formula  system  method  remark  result
OH- and H-passivated Si(100)-2×1 (one of each per dimer, OH lining one side of the row and H the other)  Cl atom (bonded to Si; one of 2 alike) of intact adsorbed SiCl2, adsorbed at a surface density of 0.85 × 10¹⁴ per cm²  PBEsol ΔSCF on r2SCAN+rVV10 geometries  its lab check passed, but had no case like this; the surface is metastable, as it has a lower form; at best metastable, as a reacted form is lower  E_B(Cl 2p3/2) (adsorbate-free surface E_vac = 0, calibrated to one experimental line) 203.26 eV
Zr(N(CH3)2)4 + H → Zr(CH3NCH2)(N(CH3)2)3 + H2 (gas-phase abstraction)  -  PBE0-D3(BJ)//ωB97X-D3(BJ)  the same calculation in ωB97M-V missed its lab check on transition metals' reaction enthalpies  enthalpy change of the reaction at 298 K -60.6 kJ mol⁻¹